AuTlAs2 (C2/m) / DFT-PBEsol / net spin moment 0.00 μ_B/atom
KCuH2 (I-42d) / DFT-r2SCAN / net spin moment 0.00 μ_B/atom
TaSbS2 (P-6m2) / DFT-r2SCAN / net spin moment 0.00 μ_B/atom
K2MoO3S (C2/m) / r²SCAN+rVV10 / net spin moment 0.00 μ_B/atom